{"compound": "CuHg2InSe4", "space_group": "Cm", "method": "GGA-PBEsol", "wavenumber of the lowest-lying optical phonon at the Brillouin zone centre (negative if imaginary) [cm-1]": 21.19}
{"compound": "Au2In", "space_group": "I4/mcm", "method": "GGA-PBEsol", "wavenumber of the lowest-lying optical phonon at the Brillouin zone centre (negative if imaginary) [cm-1]": 32.60}
{"compound": "Ga3Al2P4Sb", "space_group": "Imm2", "method": "PET-OMat-S (machine-learned potential)", "wavenumber of the lowest-lying optical phonon at the Brillouin zone centre (negative if imaginary) [cm-1]": 55.22}
{"compound": "HfIr5Al4", "space_group": "P4/mmm", "method": "GGA-PBEsol", "wavenumber of the lowest-lying optical phonon at the Brillouin zone centre (negative if imaginary) [cm-1]": 55.45}
{"compound": "VNi8", "space_group": "I4/mmm", "method": "MACE-MPA-0 (machine-learned potential)", "wavenumber of the lowest-lying optical phonon at the Brillouin zone centre (negative if imaginary) [cm-1]": 154.2}
{"compound": "ordered Hf0.5Ti0.5N", "space_group": "I41/amd", "method": "PET-OMat-S (machine-learned potential)", "wavenumber of the lowest-lying optical phonon at the Brillouin zone centre (negative if imaginary) [cm-1]": 108.9}
{"compound": "Sc2Ir6B", "space_group": "Fm-3m", "method": "PET-OMAD-S (machine-learned potential)", "wavenumber of the lowest-lying optical phonon at the Brillouin zone centre (negative if imaginary) [cm-1]": 109.6}
{"compound": "Y3ScAg2", "space_group": "P4/mmm", "method": "GGA-PBEsol", "wavenumber of the lowest-lying optical phonon at the Brillouin zone centre (negative if imaginary) [cm-1]": 64.08}